First-principles data

clean GaAs(111)B-2×2, reaction SiH4(g) → SiH3* + H* (dissociative adsorption) at two atoms of one trimer (bare As and bare As), 1.66 nm² cell; r²SCAN+rVV10; transition-state interatomic distance of the Si–As bond made in the reaction 2.43 angstrom; transition-state interatomic distance of the H–As bond made in the reaction 1.78 angstrom; TS bond length of the Si–H bond that is cleaved 1.99 angstrom; lower bound on the size of the imaginary frequency along the reaction coordinate at the TS 291 1/cm